SnCoNb half-Heusler was studied in r2SCAN, where its computed lowest direct bandgap equals 1.54 eV.
Within HSE06, Pa2Sr2O7 (P2_1, #4) is found to have a computed lowest direct bandgap of 4.38 eV.
Within HSE06, InScSiO5 (Pnma, #62) is found to have a computed lowest direct bandgap of 4.97 eV, a computed band gap in the presence of spin-orbit coupling of 4.74 eV, a density of 5.24 g/cc and a ΔE vs. competing phases of 121 meV per atom.
WP6O9 (P63/mmc) was studied in HSE06, where its computed lowest direct bandgap equals 2.93 eV and its computed band gap in the presence of spin-orbit coupling equals 2.90 eV.
Within HSE06, SrAg2O4 (P42/mmc) is found to have a computed lowest direct bandgap of 2.50 eV.
Within r2SCAN, Cu2MgTe2 (P-3m1) is found to have a computed lowest direct bandgap of 1.28 eV.
BeBa3O4 (R-3c, #167) was studied in r2SCAN, where its computed lowest direct bandgap equals 3.39 eV.
Within HSE06, SnLi3F6 (R-3, #148) is found to have a computed lowest direct bandgap of 4.45 eV and a computed band gap in the presence of spin-orbit coupling of 4.36 eV.